First-principles data

## monoclinic CsCl$_2$ (space group No. 12), (0 1 0) surface plane, slab thickness = 9.4 Å
PBEsol results
valence band maximum below the vacuum level: 5.94 eV